DD-RSH-CAM run on 4H-SiC (P63mc), Mg on C's site, on the 2a site with 4 Si neighbours at a mean 1.89 Å finished: distance between Mg and its nearest neighbor C in the +4 charge state = 2.12 Å, Mg off-site displacement, q = +4 = 1.06 Å, distance between Mg and its nearest neighbor C in the +3 charge state = 2.14 Å, Mg off-site displacement, q = +3 = 1.00 Å, distance between Mg and its nearest neighbor Si in the +2 charge state = 2.28 Å, Mg off-site displacement, q = +2 = 0.75 Å